[DFT (PBEsol)] Ca2SrI6 (P-62m, hexagonal): wavenumber of the lowest-lying optical phonon at the Brillouin zone centre (negative if imaginary) = -67.12 cm-1, average electronic part of the relative permittivity = 5.131, directionally averaged long-wavelength refractive index = 2.265, Δn (ne − no) = -0.002